Calculated properties

compound, case, theory, remark, result
CoCp(CO)2 adsorbed on bare GaN(10-10), "non-dissociative adsorption, θ = 1.01 nm⁻²", RPBE-D3//r2SCAN+rVV10, not checked against measurements, "electronic adsorption energy ΔE_ads, exothermic negative -2.29 eV"
atomic F adsorbed on Si-terminated Mo3Si(110) precovered with 17.7 Si per nm², 1.35 nm² cell, RPBE//rev-vdW-DF2, the same calculation in rev-vdW-DF2 missed its lab check on clean surfaces; the search may have missed a lower arrangement of the layer, adsorbate binding energy (negative = attractive) -5.04 eV; ΔE_ads relative to the clean surface (positive = weaker adsorption) -0.35 eV
PF3 adsorbate on the Si-terminated (011) surface of PtSi (axis setting b < a < c) precovered with 12.7 Pt atoms per nm², slab cell with a surface area of 1.58 nm², r2SCAN+rVV10//rev-vdW-DF2, the same calculation in rev-vdW-DF2 missed its lab check on clean surfaces; the surface itself rearranges; the layer rearranges into a lower form than its reference; an adsorbed state may be short-lived; the layer has a lower arrangement that the search missed; the layer is metastable, adsorbate binding energy (negative = attractive) -2.03 eV
AlCl adsorbate on the RhAl(110) slab with mixed Al–Rh termination and a pre-existing adlayer of 5.9 Al(CH3) units per nm², slab cell with a surface area of 1.01 nm², optB88-vdW//rev-vdW-DF2, the same calculation in rev-vdW-DF2 missed its lab check on clean surfaces, adsorbate binding energy (negative = attractive) -2.16 eV; ΔE_ads relative to the clean surface (positive = weaker adsorption) 0.81 eV
"CH3O-precovered (8.6 nm⁻²), Al-terminated Al3Ta(110) with adsorbed Al(CH3)2Cl", slab cell with a surface area of 1.4 nm², r2SCAN+rVV10//rev-vdW-DF2, the same calculation in rev-vdW-DF2 missed its lab check on clean surfaces; an adsorbed state may be short-lived; the layer has a lower arrangement that the search missed, adsorbate binding energy (negative = attractive) -0.55 eV
HCHO on the (110) surface of molybdenum precovered with 4.5 N(CH3)2 species per nm², slab cell with a surface area of 1.12 nm², RPBE//rev-vdW-DF2, "the same calculation in rev-vdW-DF2 missed its lab check on clean surfaces; the layer rearranges into a higher form than its reference, and a lower one may exist", adsorbate binding energy (negative = attractive) -0.75 eV; ΔE_ads relative to the clean surface (positive = weaker adsorption) 0.82 eV
"MeOH adsorbed on hydroxylated monoclinic ZrO2(001), with 7.5 bridging OH per nm²", "non-dissociative adsorption, θ = 0.93 nm⁻²", HSE06-D3//r2SCAN+rVV10, not checked against measurements, "electronic adsorption energy ΔE_ads, exothermic negative -0.98 eV"
ClF3 adsorbed on fluorinated bixbyite Y2O3(111) with 3.1 bridging F per nm², "non-dissociative adsorption, θ = 0.52 nm⁻²", r2SCAN+rVV10, "not checked against measurements; at best metastable, as a reacted form is lower in r2SCAN+rVV10", "electronic adsorption energy ΔE_ads, exothermic negative -2.21 eV"
Al(C2H5)3 adsorbed on Al-terminated θ-CuAl2(001) precovered with 2.2 Me-amd per nm², "1.83 nm² cell, Me-amd: N,N'-dimethylacetamidinate", r2SCAN+rVV10//rev-vdW-DF2, the same calculation in rev-vdW-DF2 missed its lab check on clean surfaces; the surface itself rearranges; the layer has a lower arrangement that the search missed, adsorbate binding energy (negative = attractive) -1.27 eV
Ir(EtCp)(chd) adsorbed on Ir(111) precovered with 5.6 NH per nm², "1.61 nm² cell, chd: 1,3-cyclohexadiene", optB88-vdW//rev-vdW-DF2, the same calculation in rev-vdW-DF2 missed its lab check on clean surfaces; the layer rearranges into a lower form than its reference; the search may have missed a lower arrangement of the layer, adsorbate binding energy (negative = attractive) -1.01 eV
"H2O2 on the fluorinated anatase TiO2(101) surface, terminal F 5.2 nm⁻², bridging F 5.2 nm⁻²", "non-dissociative adsorption, θ = 0.86 nm⁻²", r2SCAN+rVV10, not checked against measurements, "electronic adsorption energy ΔE_ads, exothermic negative -0.44 eV"
"iPrOH adsorbed on fluorinated rutile SnO2(110), with 4.7 terminal F and 4.7 bridging F per nm²", "coverage 0.78 per nm², intact", ωB97M-V//r2SCAN+rVV10, not checked against measurements; depends on the slab's thickness, "electronic adsorption energy ΔE_ads, exothermic negative -1.02 eV"
"EtSH adsorbed on Ge(100)-(2×1), with one SH and one H on each dimer, and every SH on the same side of the row", "non-dissociative adsorption, θ = 0.78 nm⁻²", RPBE-D3//r2SCAN+rVV10, not checked against measurements, "electronic adsorption energy ΔE_ads, exothermic negative -0.40 eV"
CH3NH2 adsorbed on the Al/Ru-terminated RuAl(110) surface, -, r2SCAN+rVV10//rev-vdW-DF2, the same calculation in rev-vdW-DF2 missed its lab check; the slab's lower magnetic state isn't used, "adsorbate binding energy (negative = attractive) -1.36 eV; formation energy relative to CH4(g), NH3(g) and H2(g) -0.21 eV"
SiH3CH3 on Co/Si-terminated CoSi(100) at an initial Co adatom coverage of 20.5 × 10¹⁴ cm⁻², slab cell with a surface area of 1.17 nm², r2SCAN+rVV10//rev-vdW-DF2, the same calculation in rev-vdW-DF2 missed its lab check on clean surfaces; the energy of spin polarization is rev-vdW-DF2's; a pose with a barely broken bond is lower; an adsorbed state may be short-lived; it may split as it lands; the slab's lower magnetic state isn't used, adsorbate binding energy (negative = attractive) -2.28 eV
Si2H6 adsorbed on bare In0.5Ga0.5As(110), "coverage 0.69 per nm², intact", r2SCAN+rVV10, this method missed its lab check; the alloy is an ordered stand-in, "electronic adsorption energy ΔE_ads, exothermic negative -0.60 eV"